First-principles data

Task: estimate the r²SCAN+rVV10 result for the (103) surface of NaMg4(AsO4)3 in I-42d.
Answer: γ_surf 1.28 J/m²

Task: estimate the r2SCAN result for a (101̄2)-oriented surface of Hf2 N1 Tl1 in P6₃/mmc, no. 194.
Answer: γ_surf 1.49 J/m²

Task: estimate the r2SCAN result for the (011) surface of Be8Sn7SiAs12P4 in P1 (remark: may be polar).
Answer: γ_surf 0.95 J/m²

Task: estimate the r²SCAN+rVV10 result for the (110) surface of CuInTe2 in I-42d.
Answer: γ_surf 0.47 J/m²

Q: What does r2SCAN give for a (011̄8)-oriented surface of Au3 Ga3 Li1 in R3m, no. 160?
A: The γ_surf is 0.57 J/m².

Q: What does r2SCAN give for a (100)-oriented surface of O7 Sm3 W1 in C222₁, no. 20?
A: The γ_surf is 1.28 J/m².

Q: What does r2SCAN give for a (001)-oriented surface of ordered Ba₀.₅Sr₀.₅O₂ in C2/m, no. 12?
A: The γ_surf is 0.50 J/m².

Q: What does PBEsol give for a (203̄)-oriented surface of Ca1 La8 O24 Sc7 in P1̄, no. 2?
A: The γ_surf is 1.08 J/m².

Task: estimate the r2SCAN result for a (111)-oriented surface of In3 O6 Sc1 in Ia3̄, no. 206.
Answer: γ_surf 1.02 J/m²

Q: What does r2SCAN give for the (331) surface of LiPd6Pt in Fm-3m?
A: The γ_surf is 1.75 J/m².

Q: What does r2SCAN give for a (103)-oriented surface of Au2 Cu3 in I4/mmm, no. 139?
A: The γ_surf is 1.30 J/m².
Experimentally, Cu0.6Au0.4 (alloy) has a mean surface energy of 0.93 J/m² (1123 K).

Q: What does r²SCAN+rVV10 give for the (100) surface of rock-salt CaO in Fm-3m?
A: The γ_surf is 0.94 J/m².
As measured, CaO (Fm-3m) has a mean surface energy of 1.31 J/m² (296 K, total surface energy, heat of solution).

Task: estimate the r2SCAN result for a (101)-oriented surface of O4 Sr1 Te1 in Pbcn, no. 60.
Answer: γ_surf 0.69 J/m²

Task: estimate the r2SCAN result for the (131) surface of Mg5CdO6 in C2/m.
Answer: γ_surf 0.96 J/m²

Q: What does r²SCAN+rVV10 give for a (111)-oriented surface of ordered InAs₀.₅P₀.₅ in P4̄m2, no. 115?
A: The γ_surf is 0.95 J/m².

Task: estimate the r²SCAN+rVV10 result for a (0001)-oriented surface of Mg4 Ni1 Rh1 in P6₂22, no. 180 (spin-restricted).
Answer: γ_surf 1.34 J/m²

Q: What does r2SCAN give for a (11̄2)-oriented surface of N8 Sc3 Zr4 in P1̄, no. 2?
A: The γ_surf is 1.34 J/m².

Q: What does PBEsol give for a (011̄2)-oriented surface of In2 N3 Ti5 in R3̄m, no. 166?
A: The γ_surf is 1.67 J/m².

Task: estimate the PBEsol result for a (310)-oriented surface of Ge4 Ir4 Na3 in I4̄3m, no. 217.
Answer: γ_surf 1.23 J/m²

Q: What does r2SCAN give for the (100) surface of Cr5Si in Cmmm?
A: The γ_surf is 2.20 J/m².

Task: estimate the r2SCAN result for a (101)-oriented surface of Lu1 O9 Ta3 in P2₁/m, no. 11 (remark: may be polar).
Answer: γ_surf 2.00 J/m²

Q: What does r²SCAN+rVV10 give for a (100)-oriented surface of Al1 Ga1 Sr1 Te4 in P4/nbm, no. 125?
A: The γ_surf is 0.33 J/m².

Task: estimate the r2SCAN result for a (001)-oriented surface of ordered TbGe₀.₂₅Si₀.₇₅ in Pmm2, no. 25.
Answer: γ_surf 1.04 J/m²

Q: What does r2SCAN give for a (112)-oriented surface of Fe1 Ge1 V2 in P4₂/mmc, no. 131?
A: The γ_surf is 2.36 J/m².

Task: estimate the r²SCAN+rVV10 result for the (301) surface of La5Ge3N in I4/mcm (remark: perhaps lowered by a distortion).
Answer: γ_surf 1.06 J/m²

Q: What does r2SCAN give for a (010)-oriented surface of Cd1 Cu2 In2 Se5 in Cm, no. 8?
A: The γ_surf is 0.45 J/m².

Q: What does r2SCAN give for a (110)-oriented surface of Ag8 Co1 Ge3 Hg4 O16 in C2, no. 5 (remark: may be polar)?
A: The γ_surf is 0.70 J/m².

Task: estimate the r2SCAN result for a (110)-oriented surface of Cr1 V1 in Pm3̄m, no. 221.
Answer: γ_surf 2.64 J/m²

Q: What does r2SCAN give for the (100) surface of BeCdSi2P4 in I-4?
A: The γ_surf is 0.88 J/m².

Q: What does LDA give for a (100)-oriented surface of Ge7 Pb1 in P4̄3m, no. 215?
A: The γ_surf is 0.84 J/m².

Q: What does r²SCAN+rVV10 give for a (130)-oriented surface of Bi1 Ge1 Pr1 in Cmcm, no. 63?
A: The γ_surf is 0.88 J/m².

Q: What does r²SCAN+rVV10 give for a (010)-oriented surface of Ag1 Al1 Cd2 S4 in Pmn2₁, no. 31?
A: The γ_surf is 0.53 J/m².